First-principles data

formula  case  functional  remark  log10 of the upper limit to the rate constant in s⁻¹ at 300 °C in 100 Pa of N2
gas-phase reaction SiH3I → SiH3 + I  -  a collision-limit estimate on PBE0-D3(BJ) with Lindemann falloff  not checked against measurements  -13.9
gas-phase reaction Al(N(CH3)2)(CH3)2 → Al(CH3)2 + N(CH3)2  -  a collision-limit estimate on ωB97M(2)//PBE0-D3(BJ) with Lindemann falloff  not checked against measurements  -17.3
gas-phase reaction Al(C2H5)F2 → Al(C2H5)F + F  -  a collision-limit estimate on ωB97M-V//PBE0-D3(BJ) with Lindemann falloff  not checked against measurements  -42.9
gas-phase reaction Al(CH3CH(CH2)CH3)2(iPr-amd) → Al(CH3CH(CH2)CH3)2 + iPr-amd  iPr-amd: N,N'-diisopropylacetamidinate  a collision-limit estimate on ωB97M(2)//PBE0-D3(BJ) with Lindemann falloff  not checked against measurements  -25.8
gas-phase reaction cyclo[CH(CH3)CH2CH2CH2CH2CH2] → cyclo[C(CH3)CH2CH2CH2CH2CH2] + H  -  a collision-limit estimate on ωB97M-V//PBE0-D3(BJ) with Lindemann falloff  not checked against measurements  -19.4
gas-phase reaction TaI3 → TaI2 + I  -  a collision-limit estimate on PBE0-D3(BJ) with Lindemann falloff  not checked against measurements; a ground state's spin is unsure  -15.3
gas-phase reaction NCCHO → NCCO + H  -  a collision-limit estimate on PBE0-D3(BJ) with Lindemann falloff  not checked against measurements  -18.8
gas-phase reaction Si(CH3)3(N(CH3)2) → Si(CH3)3(N(CH2)(CH3)) + H  -  a collision-limit estimate on r²SCAN-D4//PBE0-D3(BJ) with Lindemann falloff  not checked against measurements  -15.3
gas-phase reaction CH3C(CH2)CCH → CH2C(CH2)CCH + H  -  a collision-limit estimate on r²SCAN-D4//PBE0-D3(BJ) with Lindemann falloff  not checked against measurements  -15.4
the gas-phase reaction SiCl3OC(CH3)(CHC(CH3)(O)) → SiCl3OC(CH3)(CHC(CH2)(O)) + H  -  a collision-limit estimate on CCSD(T)//PBE0-D3(BJ) with Lindemann falloff  not checked against measurements  -18.7
gas-phase reaction MoF6 → MoF5 + F  -  a collision-limit estimate on ωB97M(2)//PBE0-D3(BJ) with Lindemann falloff  not checked against measurements  -14.5
gas-phase reaction SiI3OCH3 → SiI2OCH3 + I  -  a collision-limit estimate on r²SCAN-D4//PBE0-D3(BJ) with Lindemann falloff  not checked against measurements  -7.9
gas-phase reaction IrF5 → IrF4 + F  -  a collision-limit estimate on ωB97M(2)//PBE0-D3(BJ) with Lindemann falloff  not checked against measurements  -1.3
the gas-phase reaction SiH3CH3 → CH3 + SiH3  -  a collision-limit estimate on ωB97M(2)//PBE0-D3(BJ) with Lindemann falloff  not checked against measurements  -16.4
gas-phase reaction Al(dmap)(CH3)2 → Al(CH3NCH2CH(CH3)O)(CH3)2 + CH3  dmap: 1-dimethylamino-2-propoxide  a collision-limit estimate on ωB97M(2)//PBE0-D3(BJ) with Lindemann falloff  not checked against measurements  -10.9
gas-phase reaction CH2CCHC(CH2)OH → CH2C(OH)CHCCH + H  -  a collision-limit estimate on r²SCAN-D4//PBE0-D3(BJ) with Lindemann falloff  not checked against measurements  -13.3